First-principles data

Y4GaScN6 (space group C2/m) by BEEF-vdW -> hole mass (harmonic mean over directions) 0.425 m_e
Nb6SnS8 (space group P-3, No. 147), P_S (6-fold site), substituted fraction x = 1/16 by DFT-PBEsol -> density of states within about 0.4 eV of the Fermi level 0.393 states/eV per atom
NbWCrMn (space group F-43m, No. 216), V_W^{×}, 32-atom supercell, elemental reference states by MACE-MPA-0 (machine-learned potential) -> defect formation energy 3.19 eV
1T-PtSe2 (space group P-3m1) by MS1 -> density of states within about 0.4 eV of the Fermi level 0.257 states/eV per atom
CoPtNi2 (space group I4/mmm), (100) surface, 3.6 Å film by DFT-r2SCAN -> density of states within about 0.2 eV of the Fermi level 0.994 states/eV per atom, spin polarisation near the Fermi level -66.09 %, largest spin moment on one atom 2.193 μB
Cd5Zn2Se3Te4 (space group P1, No. 1) by MVS -> computed widest gap near the Fermi level 1.983 eV, computed gap between filled and empty levels 1.983 eV
Mg3Gd (space group Fm-3m, No. 225), V_Mg^{×} (next to 4 Gd and 4 Mg), 32-atom cell, Mg-rich growth conditions by DFT-PBEsol (remark: not the ground state) -> defect formation energy 1.06 eV
Pt2B (space group P63/mmc, No. 194), Pb_Pt, substituted fraction x = 1/16 by DFT (LDA) -> density of states within about 0.4 eV of the Fermi level 0.418 states/eV per atom
CaIrGa6 (space group P4/mmm, No. 123) by DFT-r2SCAN -> lattice constant a 4.233 Å, lattice constant c 8.338 Å, density 7.232 g/cm³, mean distance to the nearest neighbour 2.598 Å, mean distance from Ga to its 5 nearest neighbours 2.614 Å
SrZn2Al5 (space group Immm, No. 71), Cd_Al (7-fold site), substituted fraction x = 1/20 by r²SCAN+D4+SOC (remark: doubtful: it includes the strain energy of another functional's geometry) -> substitution energy -0.01 eV
ZrGe2Si3N8 (space group Imm2), neutral Ge vacancy, 28-atom cell by DFT-r2SCAN -> net spin moment of the cell 2 μB, largest spin moment on one atom 0.538 μB
SrCa8Pd6 (11-20) surface (space group R-3, No. 148), 8.6 Å slab by DFT-r2SCAN -> work function 2.92 eV
Cs3RhF6 (space group R-3, No. 148), Rh_i^{×}, 30-atom simulation cell by DFT-PBEsol -> computed widest gap near the Fermi level 0.272 eV, computed gap between filled and empty levels 0.272 eV
In7PAs4Sb2 (space group R3m, No. 160), V_In^{×} (site 3 of 7), 42-atom supercell, elemental reference states by DFT-r2SCAN -> defect formation energy 2.00 eV
TaPt2, film with its surfaces parallel to the (001) planes, film thickness ca. 8 Å, Miller–Bravais indices {11-20} in the hexagonal parent, V substitution at the outermost Ta positions by DFT-HSE06 (remark: doubtful: this k-mesh is coarse for a metal) -> work function 4.25 eV
δ′-Ti2N (101) surface, 7.4 Å slab by HISS -> computed band gap 0.00 eV
2H-WS2, Te_W, substituted fraction x = 1/8 by PET-OMat-S+D3(BJ) (machine-learned potential) -> substitution energy 5.88 eV
MgCdSSe (010) surface (space group Pmc21, No. 26), 14.4 Å slab by mTASK -> ionization energy 6.40 eV
Ti4NbGa3 (101) surface (space group I4/mcm, No. 140), 9.0 Å slab by DFT-PBEsol -> mean distance to the nearest neighbour 2.613 Å, distance between the film's outermost nuclei 7.617 Å, shortest distance between two atoms 2.494 Å
SrPS3 (space group P21/c, No. 14), Sb_S (site 1 of 3), substituted fraction x = 1/24 by DFT-PBEsol -> net spin moment of the cell 1 μB, largest spin moment on one atom 0.252 μB
K2Na2HgAs2 (space group R-3m, No. 166) by DFT-PBEsol -> elastic constant C13 10.47 GPa, elastic constant C33 44.45 GPa, elastic constant C44 2.24 GPa, Poisson's ratio (Hill average) 0.358
YNi4GaAl2 (space group R-3m, No. 166), Ga_Ni^{×} (13-fold site), 32-atom simulation cell by DFT-HSE06 (remark: doubtful: the average over energy may be far from the value at the Fermi level itself, and can even change the other way) -> density of states within about 0.4 eV of the Fermi level 0.365 states/eV per atom
SnGeSe2Te2 (space group P1, No. 1) by DFT-PBEsol -> mean distance from Sn to its 4 nearest neighbours 2.670 Å
NbMoPt2Al4 (space group Pmm2, No. 25) by DFT-r2SCAN -> lattice constant a 3.589 Å, lattice constant b 4.011 Å, lattice constant c 8.551 Å
Cr2CoGe (110) surface (space group F-43m, No. 216), 4.0 Å slab by DFT-PBEsol (remark: doubtful) -> mean distance to the nearest neighbour 2.220 Å, distance between the film's outermost nuclei 2.542 Å, shortest distance between two atoms 2.062 Å
Ti4Fe (101) surface (space group I4/m, No. 87), 11.0 Å slab by rev-vdW-DF2 (remark: doubtful: it includes the strain energy of another functional's geometry) -> surface energy 2.36 J/m2
Pd4Ag3 (space group Immm, No. 71) by OFR2 -> volume 15.5 Å³/atom
InGa2P2Sb (010) surface (space group Imm2, No. 44), 8.2 Å slab by DFT-r2SCAN -> surface energy 0.65 J/m2
VOF2 (space group Imm2, No. 44), freestanding sheet, 1-layer slab by BEEF-vdW -> electron affinity 6.10 eV
Ag3Cu3P2S8 (space group P1, No. 1), Hg_Cu (site 2 of 3), substituted fraction x = 1/6 by SCAN+rVV10 -> net spin moment of the cell 0.972 μB, largest spin moment on one atom 0.240 μB
La2CoNiN (space group P4/mmm), neutral N vacancy, 30-atom cell by DFT-HSE06 -> density of states within about 0.4 eV of the Fermi level 0.412 states/eV per atom
Sr2Cu (100) surface (space group I4/mmm, No. 139), 9.5 Å slab by HISS -> density of states within about 0.2 eV of the Fermi level 0.742 states/eV per atom